Computed values

Na2RhO2F in P-3m1 by r2SCAN meta-GGA -> electron effective mass 1.43 m_e
HNaPRb in P3m1, trigonal by DFT (PBEsol) -> electron effective mass 0.26 m_e
KNaS in P63/mmc by LMBJ -> electron effective mass 0.43 m_e
AsO8VY2 in I-4m2, tetragonal by DFT (PBEsol) -> electron effective mass 2.13 m_e
CdPb4S3Se2 in R3m, rhombohedral by r2SCAN meta-GGA (remark: doubtful) -> electron effective mass 0.18 m_e
FrCs2I3Br6 in C2/m by DFT (PBEsol) -> electron effective mass 0.65 m_e
AgBaO4 in P-1, triclinic by DFT (PBEsol) (remark: doubtful: it relaxed to a cell whose proportions differ from the given one's by over 8%) -> electron effective mass 1.57 m_e
Sr3OS2 in P-3m1 by DFT-LDA -> electron effective mass 0.41 m_e